Computed values

compound  symmetry  functional  result
Ba2GaSbO  No. 11  r2SCAN+rVV10  elastic constant (C46) 4.5 GPa
ScPt6Sb  P4/mmm  r2SCAN  elastic constant (C11) 283 GPa; elastic constant (C12) 187 GPa; elastic constant (C13) 178 GPa; elastic constant (C33) 273 GPa; elastic constant (C44) 71.9 GPa; elastic constant (C66) 82.8 GPa
La3Cd2As6  No. 12  r2SCAN  elastic constant (C44) 31.1 GPa; elastic constant (C55) 43.1 GPa; elastic constant (C66) 45.5 GPa; elastic constant (C15) -3.4 GPa; elastic constant (C25) 2.3 GPa; elastic constant (C35) -1.4 GPa
NiPd3Se8  No. 12  r2SCAN+rVV10  elastic constant (C11) 57.4 GPa; elastic constant (C12) 39.7 GPa; elastic constant (C13) 38.7 GPa; elastic constant (C22) 157 GPa; elastic constant (C23) 58.6 GPa; elastic constant (C33) 156 GPa
Lu6UO12  No. 148  r2SCAN  elastic constant (C15) 8.2 GPa
C20H17NO8S2  No. 1  r2SCAN+rVV10  elastic constant (C24) 1.0 GPa; elastic constant (C25) -3.5 GPa; elastic constant (C26) -2.2 GPa; elastic constant (C34) -1.5 GPa; elastic constant (C35) -0.4 GPa; elastic constant (C36) 3.1 GPa
Ti3CP  Cmcm  r2SCAN  elastic constant (C44) 115 GPa; elastic constant (C55) 147 GPa; elastic constant (C66) 161 GPa
YbAgBi  No. 186  r2SCAN+rVV10  elastic constant (C11) 97.2 GPa; elastic constant (C12) 65.6 GPa; elastic constant (C13) 32.8 GPa; elastic constant (C33) 73.1 GPa; elastic constant (C44) 33.7 GPa